B3 BeS; r²SCAN+rVV10; calculated band gap 3.54 eV [expt.: band gap = 5.5 eV]
MnCoAs in Pnma; r2SCAN meta-GGA; calculated band gap 0.00 eV
Mg2AlSbN4 in Pmn2_1, #31; HSE06 hybrid DFT; calculated band gap 3.09 eV
InSiS3 in R-3; GW (G₀W₀@r²SCAN); calculated band gap 2.91 eV
Ca5Re2N6 in C2/c, #15; HSE06 hybrid DFT; calculated band gap 1.02 eV
AsS5Br in P1, #1; HSE06 hybrid DFT; calculated band gap 2.91 eV
ZnMoO4 in P2/c; DD-r²SCANH with spin-orbit coupling; calculated band gap 3.99 eV [expt.: band gap = 3.22 eV (wolframite)]
zinc-blende Ge0.5Si0.5; HSE06 hybrid DFT; calculated band gap 1.10 eV [expt.: Ge0.5Si0.5 (alloy, amorphous): optical gap = 1.45 eV (film, hydrogenated a-Si,Ge:H, about 50 at.% Ge, glow discharge, Tauc plot)]
CaMgS2 in R-3m; HSE06 hybrid DFT; calculated band gap 3.77 eV
ScPS4 in P-1, #2; HSE06 hybrid DFT; calculated band gap 2.73 eV
Bi2MnScO6 in C2/c, #15; HSE06 hybrid DFT; calculated band gap 3.43 eV
MnFeGaO4 in Imma; HSE06 hybrid DFT; calculated band gap 2.27 eV
Co3Ga2Ge2 in Immm, #71; r2SCAN meta-GGA; calculated band gap 0.00 eV
CdGaSbTe in R3m, #160; r2SCAN meta-GGA; calculated band gap 0.26 eV
BaAl2GeS6 in P1, #1; HSE06 hybrid DFT; calculated band gap 3.94 eV
LiBaInBi2 in I-4m2, #119; HSE06 hybrid DFT; calculated band gap 0.00 eV